Computed values

According to DD-RSH-CAM, cubic SnF3 [Fm-3m] has a calculated direct gap E_g,dir of 6.954 eV.
At the DFT (PBEsol) level, monoclinic Na2ScSbSe4 [P2/m] shows a calculated direct gap E_g,dir of 1.258 eV.
According to evGW@r2SCAN, hexagonal Ca4N2ClI [P-6m2] (-1% axial strain in the [11-20] direction) has a calculated direct gap E_g,dir of 4.196 eV.
According to DFT (r2SCAN), In4Ga3P3As4 [R3m] (+3% uniaxial strain along [0001]) (remark: doubtful: the gap is so narrow that the bands may be crossed or inverted) has a calculated direct gap E_g,dir of 0.131 eV.
At the rev-vdW-DF2 level, rhombohedral Zr3SeS5 [R3] shows a calculated direct gap E_g,dir of 1.240 eV.
At the DD-PBE0 level, rhombohedral LiCdSeCl [R3m] shows a calculated direct gap E_g,dir of 2.972 eV.
According to DFT (LDA), PNO [Cc] has a calculated direct gap E_g,dir of 5.451 eV.
At the hybrid DFT (HSE06) level, orthorhombic zinc metasilicate (ZnSiO3) [Amm2] shows a calculated direct gap E_g,dir of 4.843 eV.
At the HISS level, Hg2Cd3S2Te3 [Imm2] (on the lattice of Hg2Zn3S2Te3) shows a calculated direct gap E_g,dir of 1.143 eV.
According to DD-PBE0, rhombohedral KBiSTe [R3m] has a calculated direct gap E_g,dir of 2.059 eV.
At the vdW-DF-C09 level, rhombohedral ordered W0.5Mo0.5O2 [R3m] shows a calculated direct gap E_g,dir of 1.245 eV.
At the hybrid DFT (HSE06) level, Ga2Se2Te [I41md] (-3% uniaxial strain along [001]) shows a calculated direct gap E_g,dir of 2.765 eV.